{"formula": "organosilicate glass (SiCOH) with CH2 as a quarter of its bridges (modelled as Si32C16O48H32)", "case": "reaction Si-C + H2O → Si-OH + H-C of one molecule with one Si-C bond, at one 1.86 Å bond picked as typical, with the attacked Si bonded to 2 O and 2 C, and the leaving C to 2 H and 2 Si at angles of 108°, 110° and 118° to the bond", "xc": "r²SCAN+rVV10", "remark": "barely checked against measurements; the glass is a bond-switching model; probably about 0.2 eV too low, to judge by coupled cluster on molecules", "transition-state energy (relative to the free gas and the empty glass) [eV]": 1.93, "activation barrier (from the molecule's lowest state beside the bond) [eV]": 2.50}
{"formula": "bare Ru(0001) versus amorphous Ta2O5 with 4.7 OH per nm²", "case": "initial uptake of bis(ethylcyclopentadienyl)ruthenium after the inhibitor bis(dimethylamino)dimethylsilane (100 Pa; a layer with a one-molecule gap in each cell wherever it stays), precursor at 10 Pa", "xc": "transition-state theory on r²SCAN+rVV10 (no better than guessing on published processes)", "remark": "this method missed its lab check on sticking probabilities; first steps on ideal surfaces, not a film's selectivity; one patch of a glass that a learned potential made; the slab has a lower form; this approach missed its lab check on selectivity; uptake on Ru(0001) may be too high", "log10 of the uptake rate on Ru(0001) over that on Ta2O5 (150 °C)": 23.5}
{"formula": "bare Cu(111)", "case": "ordered monolayer of the phosphonic acid C12H27O3P (R-PO(OH)2 → RPO3H* + ½ H2, R = dodecyl), 5.21 molecules per nm², 2 per cell", "xc": "optB88-vdW on rev-vdW-DF2 geometries", "remark": "this kind of calculation missed its lab check; such changes were mostly too negative; noisy by about 0.05 eV", "change in work function on coating [eV]": -1.03}
{"formula": "zincblende indium(III) arsenide", "case": "sulfur-on-arsenic substitution (SAs), defects of charge +1 at 1 × 10²⁰ cm⁻³, no scattering by free electrons or holes", "xc": "PBEsol (partly with r²SCAN force constants) + T-matrix and Boltzmann transport", "remark": "the same calculation in r2SCAN missed its lab check on dopants that give free carriers; the defect's scattering is probably a little low; the host's gap nearly or wholly closes in this functional", "reduction of the lattice thermal conductivity at 300 K [%]": 16, "added thermal resistivity at 300 K [m K/kW]": 9.0}
{"formula": "gas-phase ion-pair formation e⁻ + SnMe(OMe) → SnMe⁺ + OCH3⁻ + e⁻", "xc": "ωB97M-V//ωB97X-D3(BJ)", "remark": "not checked against measurements", "thermochemical threshold energy at 0 K [eV]": 8.57}
{"formula": "amorphous SiO2 with 4.1 OH per nm²", "case": "band of the Si-I stretch of I bonded to Si (mixed with the skeletal bend at SiH2 bonded to I and O; one mode per cell) at the reacting site after the step O-H* + SiH2I2 → O-SiH2I* + HI, 1.5 nm² cell", "xc": "rev-vdW-DF2", "remark": "such values missed their lab check in r2SCAN+rVV10; one small patch, and a learned potential made the glass; the product may have lower forms; less sure, as it couples to atoms that were held", "harmonic wavenumber [cm-1]": 345}
{"formula": "Si2N2O (disilicon dinitride oxide)", "case": "O recoil, sinoite structure, c < b < a, PKA bonded to 2 Si, 200-atom supercell, 0 K, recoil direction about 3° from [0-10] and 100° from the direction to a bonded neighbor, single trajectory, PKA energy 13.1 eV", "xc": "RPBE on r²SCAN geometries", "remark": "not checked against measurements", "potential energy over the perfect crystal's (at the trajectory's highest frame) [eV]": 10.52}
{"formula": "the gas-phase dissociative electron attachment e⁻ + AlF2(NH2) → AlF2 + NH2⁻", "xc": "CCSD(T)//ωB97X-D3(BJ)", "remark": "not checked against measurements", "thermochemical threshold energy at 0 K [eV]": 3.90}
{"formula": "polar orthorhombic (Pca21) HfO2 with Ba on 6.25% of the cation sites and Mo on 6.25% of the cation sites", "case": "zero external stress, random alloy modelled by one Hf28Ba2Mo2O64 SQS", "xc": "r2SCAN meta-GGA", "remark": "not checked against measurements", "mean optical permittivity": 4.86}
{"formula": "amorphous Si4O5N2", "case": "reaction Si-O + HF → Si-F + H-O of one molecule with one Si-O bond, at one 1.61 Å bond picked as typical, with the attacked Si bonded to 2 O and 2 N, and the leaving O to 2 Si at an angle of 167° to the bond", "xc": "r²SCAN+rVV10", "remark": "this method missed its lab check on reaction energies; a learned potential made the glass", "free energy of reaction (each gas at 1 bar, 25 °C) [eV]": 0.67, "free energy of reaction (each gas at 1 bar, 400 °C) [eV]": 1.24, "free energy of reaction (each gas at 1 bar, 900 °C) [eV]": 1.99}
{"formula": "amorphous Ta2O5 with 4.7 OH per 100 Å² of surface", "case": "reaction [C6H5N]H* + Hf(NMe2)4 → [C6H5N]Hf(NMe2)3* + HNMe2 (Hf(NMe2)4 = tetrakis(dimethylamido)hafnium) at a full inhibitor layer of aniline (bound by aniline + OH* → C6H6N* + H2O; 3.9 per nm²), less one molecule per cell,, lateral cell area: 1.27 nm²", "xc": "rev-vdW-DF2//r²SCAN+rVV10", "remark": "not checked against measurements; from a constrained structure, not a true saddle; one patch of a glass that a learned potential made; the slab has a lower form; the true top may be higher", "transition-state energy (relative to the separated reactants) [eV]": -0.01, "activation barrier (from the adsorbed state) [eV]": 0.66}
{"formula": "an isolated pair of neutral H and Pd atoms", "case": "lowest electronic state found, relative to the separate atoms", "xc": "scalar-relativistic LDA", "remark": "not checked against measurements", "interaction energy (0.6 Å apart) [eV]": 55.43, "interaction energy (0.7 Å apart) [eV]": 29.75, "interaction energy (0.8 Å apart) [eV]": 15.65, "interaction energy (0.9 Å apart) [eV]": 7.573, "interaction energy (1 Å apart) [eV]": 2.816, "interaction energy (1.1 Å apart) [eV]": 0.004}